crystal	system	functional	remark	quadrupole interaction constant C_Q of the ⁷¹Ga nucleus [MHz]
InGaZnO<sub>4</sub> (amorphous, quench rate = 3 K/ps)	Ga atom (bonded to 4 O at 1.82 to 1.87 Å), quenched, defect-free, sample ID 5	LAK on r²SCAN geometries	such values missed their lab check; a learned potential made the glass	-10.0
amorphous Ga2O3	Ga atom (bonded to 4 O at 1.81 to 1.93 Å) (the higher in coupling of 2 such), defect-free, quenched sample 2	HSE06 on r²SCAN geometries	such values missed their lab check; a learned potential made the glass	23.2